Calculated properties

AlBP2 (space group Pmn21, #31), neutral aluminum interstitial (Al_i), 32-atom cell, from the pure elements
functional: MS2
remark: doubtful: it includes the strain energy of another functional's geometry
energy of formation: 1.89 eV

InSc2Mg (space group Pmmm, #47), neutral indium-site vacancy (V_In), 32-atom cell
functional: HSEsol
density of states within about 0.4 eV of the Fermi energy: 0.677 states/eV per atom

ordered In0.5Ga0.25Al0.25As (space group R3m, #160), germanium on the aluminum site (Ge_Al), 1 in 4
functional: r2SCAN
cell length a: 4.187 Å
unit-cell edge length c: 40.89 Å
avg. dopant–NN distance (4 neighbors): 2.555 Å
relative variation of the volume per atom: 1.011 %

Ga2HfY2 (space group P4/mbm, #127), (100)-oriented surface, 7.3 Å film
functional: HSE06
remark: doubtful: it includes the strain energy of another functional's geometry
surface formation energy: 1.73 J m⁻²

Pd2GeO6 (space group C2/m), sheet, 2 layers
functional: HSEsol
CBM depth below vacuum: 6.30 eV

VCr3InTe8 (space group R3m, #160), neutral chromium-on-tellurium antisite (Cr_Te) (next to 2 Cr and 1 V), 26-atom cell, from the pure elements
functional: r2SCAN
energy of formation: 2.27 eV

PtTeSe4 (space group C2/m, #12), atomically thin sheet, 3 layers
functional: LDA
density of states within about 0.2 eV of the Fermi energy: 0.223 states/eV per atom

SiC (space group P3m1), Cu substituting for Si (site 5 of 5), 1 in 35
functional: PBEsol
energy of substitution: 5.30 eV

HgSn4Se5 (space group C2/m, #12)
functional: r2SCAN
density of states within about 0.4 eV of the Fermi energy: 0.204 states/eV per atom

RbAgPtF6 (space group P312), neutral O interstitial, 27-atom cell
functional: PBEsol
computed largest E_g near the Fermi energy: 1.589 eV
computed E_LUMO − E_HOMO: 1.589 eV

CuP3O8 (space group C2/m, #12)
functional: r2SCAN
V/N: 12.1 Å³ per atom

Cu2Pd5Ti (space group I4/mmm, #139), (100)-oriented surface, 9.8 Å film
functional: HSE06
computed band gap: 0.00 eV